crystal	space group	method	ΔH_f [eV/atom]
ordered In₀.₅Ga₀.₅Sb	P3m1	PBEsol	-0.1